1. AgIn2PSe2 [I-4m2], -1% equibiaxial strain in (001): DFT-PBEsol elastic strain energy 0.963 meV per atom, average of the two in-plane principal stresses (tension taken as positive) -0.584 GPa
2. ordered In0.2Al0.8P0.8Sb0.2 [R3m]: BEEF-vdW average volume per atom 23.7 A^3/atom
3. dimolybdenum nitride (Mo2N) [R-3m], P = 8 GPa: AM05 lowest optical-branch frequency at the BZ center (negative for an imaginary mode) 149.8 cm⁻¹
4. ScTiAl6 [Fm-3m]: hybrid DFT (HSE06) computed energy gap 0.00 eV
5. MgScPtAu [F-43m], at the lattice parameters of MgScPtCu: DFT (LDA) lowest optical-branch frequency at the BZ center (negative for an imaginary mode) 91.69 cm⁻¹
6. PtAg5 [P-62m]: DFT-PBEsol incompressibility 140 GPa
7. RhAl3 [Cmcm]: DFT (r2SCAN) incompressibility 145 GPa
8. γ-titanium aluminide, [001] axis strained uniaxially by -2%: hybrid DFT (HSE06) N(E) within ~0.2 eV of EF 0.562 states/eV per atom, average band velocity magnitude at EF 5.410 10⁵ m/s, elastic strain energy 3.561 meV per atom, uniaxial normal stress (compression negative) -2.900 GPa
9. WNi2 [Immm], -1% biaxial strain in the (001) plane: DFT (r2SCAN) (remark: without LO-TO splitting) ω_max(Γ) 278 cm⁻¹
10. YZr2N3 [I4/mmm], +0.5% biaxial strain in the (001) plane: SevenNet-0 (machine-learned potential) elastic strain energy 0.951 meV per atom, average of the two in-plane principal stresses (tension taken as positive) 2.326 GPa
11. Bi2S2Se [R-3m], [1-100] axis strained uniaxially by -0.8%: rev-vdW-DF2 lowest optical-branch frequency at the BZ center (negative for an imaginary mode) 45.58 cm⁻¹
12. Sn3CSi6 [Cm]: DFT-PBEsol average volume per atom 21.5 A^3/atom